First-principles data

r2SCAN+U run on triclinic Al1 Cr1 O8 V2 [P-1, #2] finished: density ρ = 3.90 g/cm3